Computed values

| Compound | Space group | Functional | Remark | ΔH_mix from the P63/mmc end members Li and Y [meV/atom] |
|---|---|---|---|---|
| LiY3 | P63/mmc, no. 194 | GGA-PBEsol | doubtful: the cell and its end members may not have kept one structure | 188.8 |